DFT results

Calculations on AgTaCl₆ (R3̄) (under 1.5 GPa pressure) with PET-OMAD-S (machine-learned potential) yield a lowest zone-centre optic mode frequency (negative when imaginary) of 54.44 cm⁻¹.
Calculations on KPbSb (P4/nmm) with PBEsol yield a lowest zone-centre optic mode frequency (negative when imaginary) of 38.23 cm⁻¹.
Calculations on In₅Ga₂Sb₃As₄ (R3m) (uniaxial [0001] strain of -3.6%) with PBEsol yield a lowest zone-centre optic mode frequency (negative when imaginary) of 20.81 cm⁻¹.
With rVV10, we obtain for PGaO₂S (P4mm) a lowest zone-centre optic mode frequency (negative when imaginary) of -389.2 cm⁻¹.
With SevenNet-l3i5 (machine-learned potential), we obtain for Cu₃AsTe₂Se₂ (C2) (uniaxial [001] strain of +2%) a lowest zone-centre optic mode frequency (negative when imaginary) of 45.39 cm⁻¹.
Calculations on Hf₂MnRh (P4/mmm) (uniaxial [110] strain of +0.8%) with r2SCAN yield a lowest zone-centre optic mode frequency (negative when imaginary) of 83.05 cm⁻¹.
With r²SCAN+D3(BJ), we obtain for B₂S₃ (diboron trisulfide) (Cmc2₁) (uniaxial [100] strain of +1%) a lowest zone-centre optic mode frequency (negative when imaginary) of 162.9 cm⁻¹, a one-third of the trace of the high-frequency dielectric tensor of 6.748 and a directionally averaged long-wavelength refractive index of 2.598.
With PET-OMat-S (machine-learned potential), we obtain for quaternary Heusler CrFeCoGe (F4̄3m) a lowest zone-centre optic mode frequency (negative when imaginary) of 216.9 cm⁻¹.